Simulation summary

HfMnZn2 [P3m1] by r2SCAN => mass density 9.59 g/cm3, ΔE vs. competing phases 3 meV per atom, cohesive energy per atom 3.36 eV per atom, Fermi-level density of states 0.46 per eV per atom